stishovite (silica) | PBEsol | energy relative to the P3121 structure: 59.10 meV/atom
1T-GeS2 (P-3m1) | rev-vdW-DF2 | energy relative to the P3121 structure: 7.03 meV/atom
beta-boron oxide | LDA (remark: doubtful: it includes the strain energy of another functional's geometry) | energy relative to the P3121 structure: -66.34 meV/atom
ZrO2 (zirconia) (C2/m) | MACE-MPA-0 (machine-learned potential) | energy relative to the P3121 structure: -274.6 meV/atom